DFT results

[r²SCAN+rVV10] 1T-TaSe2 [P-3m1], -3% biaxial strain in the (0001) plane (remark: without LO-TO splitting): highest zone-center phonon = 280 cm⁻¹
[DFT (PBEsol)] ReB2-type RuB2: density of states within about 0.2 eV of the Fermi level = 0.349 states/eV per atom
[DFT (PBEsol)] Sn2Cu [Amm2], at 1.5 GPa: volume = 21.6 Å³ per atom
[TASK] HfSnO4 [Cmmm]: hole mass (harmonic mean over directions) = 1.777 m_e
[HSE06@PBE] Ga2CdZn2GeO8 [Cm], -1.5% uniaxial strain along [010]: calculated band gap = 2.21 eV
[PET-OMat-S (machine-learned potential)] Al2Cu3Ag3 [Pmm2] (remark: without LO-TO splitting): highest zone-center phonon = 274 cm⁻¹
[PET-OMat-S (machine-learned potential)] RhAl3N [Pm-3m]: longitudinal speed of sound in a polycrystal = 6.700 km/s, transverse speed of sound in a polycrystal = 2.946 km/s, elastic Debye temperature = 428.5 K
[MACE-MPA-0 (machine-learned potential)] NiCo2Cu [P4/mmm]: shear modulus (Hill average) = 91.81 GPa, Young's modulus (Hill average) = 237.1 GPa, elastic constant C11 = 263.2 GPa, elastic constant C12 = 165.7 GPa, elastic constant C13 = 142.0 GPa, elastic constant C33 = 277.2 GPa
[PBE+D3(BJ)] Sb2Se2Te [R-3m], +3% biaxial strain in the (0001) plane, other dimensions held: energy relative to the unstrained cell = 16.18 meV/atom, mean in-plane stress, positive in tension = 2.937 GPa
[DFT (PBEsol)] SnCN2H5Cl3 [Amm2]: formation energy = -0.60 eV per atom
[r2SCAN meta-GGA] VFeO3 [R3c], -3% biaxial strain in the (0001) plane: magnetic moment = 1.12 μB per atom; vs measured: unstrained VFeO3 (phase not stated): saturation moment per atom = 0.03 μB (4.2 K, at 11 kG, weak net moment, vibrating coil magnetometer)
[DFT (PBEsol)] ZnCuO2 [P4/mmm]: density of states within about 0.2 eV of the Fermi level = 0.379 states/eV per atom, mean Fermi velocity = 4.534 10⁵ m/s